DFT results

According to DFT-HSE06, Cs4CuSb3 (P21) has a calculated bandgap of 0.92 eV.
According to DFT-r2SCAN, LiSc2VN4 (P2_1/c) (no spin) has a D_calc of 4.14 g/cc and an E_coh of 5.72 eV per atom.
According to DFT-r2SCAN, TiIr2O6 (P4_2/mnm) has a formation energy of -1.69 eV per atom.
At the DFT-r2SCAN level, the (10-1) face of MoMnC (P2/m) shows a specific surface energy of 2.84 J m⁻².
At the DFT-r2SCAN level, Ag2SiO3(O2) (P2_1) shows a D_calc of 4.65 g/cc, a decomposition energy (negative if stable) of 51 meV per atom and an E_coh of 4.24 eV per atom.
At the r²SCAN+rVV10 level, WTe2 (Pmn2_1) shows a magnetic moment per atom of 0.00 Bohr magnetons per atom.
At the DFT-r2SCAN level, Fe15Pd (Pm-3m) shows a spin-spiral stabilization energy relative to the most stable collinear configuration of 0.0 meV per magnetic atom, a portion of the energy cost of twisting the magnetic order offset by frustrated couplings of 35 %, an angular deviation δθ from collinearity for the nearest twisted spin pair in the magnetic spiral of 0.00 degrees and a spin rotation per unit length along the spiral propagation direction of 0 ° per nm.
According to DFT-r2SCAN, Cs2Mg3H8 (C2/m) has a mass loss as H2 in the first decomposition step of 0.58 %.
At the DFT-r2SCAN level, La2MnIrN4 (P4/mmm) shows a D_calc of 8.66 g/cc, a decomposition energy (negative if stable) of 79 meV per atom, an E_coh of 5.61 eV per atom and a D(EF) of 0.41 per eV per atom.
According to DFT-r2SCAN, Mg2BeO3 (P6_1) has a magnetic moment per atom of 0.00 Bohr magnetons per atom.
At the DFT-r2SCAN level, KAl2SbO6 (C2/m) (no spin) shows a D_calc of 3.56 g/cc and an E_coh of 5.24 eV per atom.
At the DFT-r2SCAN level, HfMo3O6 (C2/m) shows a calculated bandgap of 0.07 eV.